Computed values

## monoclinic ZrO2 (P21/c), Cl on O's site next to Ga on Zr's site
HSE06 results
remark: the host may rearrange around Cl_O–Ga_Zr(+4); the host may rearrange around Cl_O(+3); the host may rearrange around Ga_Zr(+2)
binding energy (positive if they attract) (Fermi level at the host's own trapped hole's level): 2.12 eV

## (001)-oriented α-Zr5Si4 surface, terminated by a half layer of Zr over Zr and Si
r2SCAN results
work function: 3.6 eV

## (001)-oriented Rb2Zn3S4 surface (Ibam, #72), terminated by a half layer of Rb over 2 S, from the bulk band edges
HSE06 results
electron affinity: -0.6 eV

## copper(I) tetrathiomolybdate (P-42m, #111), interstitial H atom (H_i)
r²SCAN+rVV10 with HSE06 band edges results
transition level above valence band (+1/0): 1.00 eV
transition level below conduction band (+1/0): 0.83 eV